DFT results

DFT-r2SCAN run on TaNb5Pt2 in P-4m2 finished: calculated Eg = 0.00 eV
DFT-HSE06 run on BaAg2OsBr8 in No. 2 finished: calculated Eg = 1.33 eV
DFT-r2SCAN run on Sr2Pd6As in C2/m finished: calculated Eg = 0.00 eV
DFT-HSE06 run on KBeCrO3 in No. 11 finished: calculated Eg = 4.87 eV
DFT-HSE06 run on Cu9Ta16O48 in No. 69 finished: calculated Eg = 0.00 eV
DFT-r2SCAN run on ScPuO3 in No. 62 finished: calculated Eg = 0.52 eV
r2SCAN+rVV10 run on erbium(III) iodide (ErI3) in No. 12 (remark: 4f levels left out) finished: calculated Eg = 3.04 eV
DFT-HSE06 run on TaAsO4 in No. 2 finished: calculated Eg = 3.94 eV
DFT-r2SCAN run on ZrSnS2 in No. 194 finished: calculated Eg = 0.00 eV
DFT-r2SCAN run on CaMg4Ir in No. 51 finished: calculated Eg = 0.00 eV
DFT-r2SCAN run on CaIr3Ga2 in No. 191 finished: calculated Eg = 0.00 eV
DFT-HSE06 run on CaS2O6 in R3 finished: calculated Eg = 7.17 eV
DFT-HSE06 run on RbTaOI4 in No. 5 finished: calculated Eg = 1.76 eV
DFT-r2SCAN run on CsMoHP2O9 in P21/c finished: calculated Eg = 3.57 eV
DFT-HSE06 run on CaHf15O31 in P1 finished: calculated Eg = 5.01 eV
r2SCAN+rVV10 run on Tl3RhCl7 in No. 8 finished: calculated Eg = 0.00 eV